First-principles data

monoclinic Li2Se3Si in Cc, on the lattice of Li2SiS3; r2SCAN; average nearest-neighbour interatomic distance: 2.264 angstrom; mean first-shell distance at the Se site: 2.243 angstrom
rhombohedral GeH in R-3m; HSE06+D3 (remark: doubtful: it relaxed to a cell whose proportions differ from the given one's by over 8%); calculated band gap: 1.81 eV
TiRuTe in F-43m, on the lattice of TiFeTe; vdW-DF3-opt1; calculated smallest direct gap: 1.796 eV
hexagonal As2CuNiSr2 in P-6m2; HISS; calculated band gap: 0.00 eV
cubic C in Fd-3m, +1.2% uniaxial strain along [111]; rev-vdW-DF2; strain energy: 2.913 meV atom⁻¹; longitudinal stress in uniaxial tension (+) or compression (−): 13.44 GPa
YZn3Ru2 in Cmmm; PBEsol; E_f: -0.19 eV atom⁻¹
tetragonal F5Fr2Zn in P4/mmm, -1% uniaxial strain along [110]; r2SCAN+SOC; cell volume per atom: 22.5 Å^3/atom
Na2PbSnCl6 in R3; PBEsol (remark: doubtful); conduction-band effective mass: 1.02 m_0